First-principles data

Crystal, Space group, System, Functional, Remark, Result
amorphous oxide with a metal composition of In:Ga:Zn = 10:1:1, -, "O atom (bonded to 3 In and 1 Ga at 2.00 to 2.36 Å), defect-free, melt-quenched sample 6", LAK on r2SCAN geometries, such values missed their lab check; a learned potential made the glass, NQCC C_Q for ¹⁷O 1.51 MHz
solid Co(tmeda)(C4H14NSi2)2 (C4H14NSi2 has SMILES C[SiH](C)[N-][SiH](C)C), -, "molecular crystal in the P21/c structure, primitive cell of 4 formula units", r2SCAN-D4//rev-vdW-DF2, the same calculation in rev-vdW-DF2 missed its lab check on differences between like compounds, "static-lattice sublimation energy 125.0 kJ mol⁻¹; approximate solid-to-gas enthalpy change at 298 K (static energy change − 2RT) 120.0 kJ mol⁻¹; change in D4 dispersion energy on sublimation (static, gas minus crystal) 83.5 kJ mol⁻¹"
bare Cu(100) slab, -, "Si atom (in C6H16NSi; bonded to 2 H and N, and to 4 Cu of the surface) of reacted SiH3(NiPr2) (split into C6H16NSi (on Cu) and H (on Cu)), at a coverage of 0.99/nm²", r2SCAN+rVV10, other products may be lower, d_min(Si–H) 1.62 Å; maximum Si–H bond length 1.65 Å; silicon–nitrogen bond length 1.71 Å; shortest adsorbate–surface Si–Cu distance 2.39 Å; distance from Si to the farthest surface Cu atom bonded to it 2.43 Å; vertical distance above the highest heavy atom of the adsorbate-free surface 1.6 Å
HfZrO4, Pc, "C on O's site, on the O site with 2 Hf + 2 Zr neighbours at a mean 2.19 Å, net spin 0 μB at charge +2 and 1 μB at charge +1, in a metastable form at charge +1", r2SCAN meta-GGA, it has rearranged away from the named sites; one charge is never the lowest (negative U), mass-weighted lattice relaxation ΔQ between the +2 and +1 charge states 3.07 amu^½ Å; maximum atomic displacement between charge states +2 and +1 0.19 Å
α-cristobalite SiO2(101) with 4.9 single silanols per nm², -, "reaction O-SiHMe2* + H2O → O-SiMe2(OH)* + H2 (co-reactant's ligand exchange; following O-H* + SiH2Me2 → O-SiHMe2* + H2; the grafted Si is bonded to one O of the surface), 1.63 nm² cell", r2SCAN+rVV10, this method missed its lab check on barriers, forward barrier from the adsorbed state 1.43 eV; TS energy relative to isolated reactants 0.72 eV; E(TS) − E(adsorbed products) 2.25 eV
adsorbate-free Mo(110) surface, -, "ordered monolayer of the carboxylic acid C8H8O2 (R-COOH → RCOO* + ½ H2, R = benzyl)", rev-vdW-DF2, "this kind of calculation missed its lab check; at one density or more, a carboxylate has bent over, and binds through its carbon too", "most favourable monolayer density in terms of energy per molecule (of 3.58, 4.09 and 4.77) 3.58 molecules/nm²"
amorphous oxide with a metal composition of In:Ga:Zn = 2:3:1, -, "O atom (bonded to 1 In and 2 Ga; 2.61 Å from the defect) at an O vacancy holding one H (charge -1; as H on metal; the missing O was bonded to 1 In, 2 Ga and 1 Zn; nearest metals Zn at 1.6 Å, Ga at 2.0 Å, Ga at 2.1 Å, In at 2.5 Å and Ga at 2.9 Å)", r2SCAN meta-GGA, "such values missed their lab check; a learned potential made the glass; it may ionize in a larger cell; metals trap two of the electrons, and in HSE06 such forms are almost never as stable as charge +1", NQCC C_Q for ¹⁷O 5.34 MHz; EFG asymmetry parameter η 0.82
low-density a-InGaZnO₄ model with ρ = 4.75 g·cm⁻³, -, "O atom (neighbours Zn at 1.82 Å (which has 3 O), In at 2.07 Å (6 O), In at 2.12 Å (5 O)), defect-free, melt-quenched sample 7, broadened by 1 eV, energy scale aligned to the experimental peak of ZnO", r2SCAN with a full core hole, such values missed their lab check; a learned potential made the glass, "leading-edge position of the O K-edge XAS at σ_abs = 0.25 Mb 531.10 eV; E_centroid (O K-edge XAS, 528–548 eV) 538.62 eV; O K-edge XAS peak position (1st of 4 peaks) 533.1 eV; O K-edge NEXAFS peak energy (2nd peak out of 4) 536.7 eV; O K-edge XAS peak energy E_peak (3rd of 4) 538.7 eV; O K-edge XANES peak energy (peak 4 of 4) 541.7 eV"